Calculated properties

Q: What does HISS+SOC give for a (100)-oriented surface of ZrSnO4 (I-4m2, #119) (9.9 Å film)?
A: The CBM depth below vacuum is 3.26 eV.